Formula; System; Method; Remark; Vacuum level at the polarization's positive face minus that at its negative face [eV]
polar o-phase (Pca21) HfO₂ (101) film with 8 layers of metal ions and vacuum on both sides; polar c direction, ε∥ = +3% (biaxial), each 39 Å² cell carrying 1 extra OH⁻ on its positive surface and 1 extra H⁺ on its negative surface; LDA on r2SCAN+rVV10 geometries; "not checked against measurements; sensitive to the arrangement of H"; 1.50
polar o-phase (Pca21) ZrO₂ (001) film with 6 layers of metal ions and vacuum on both sides; polar c direction, ε∥ = +3% (biaxial), each 28 Å² cell carrying 1 extra OH⁻ on its positive surface and 1 extra H⁺ on its negative surface; HSE06 on r2SCAN+rVV10 geometries; "not checked against measurements; sensitive to the arrangement of H"; 0.54
a free-standing (111) film of 5 cation layers cut from polar orthorhombic (Pca21) Hf0.5Zr0.5O2; polar axis c, Hf and Zr in alternate planes, at -3% biaxial strain, with 1 × (OH⁻ added on the positive face and H⁺ added on the negative face) per 43 Å² cell; r2SCAN+rVV10; "not checked against measurements; sensitive to the arrangement of H"; 0.06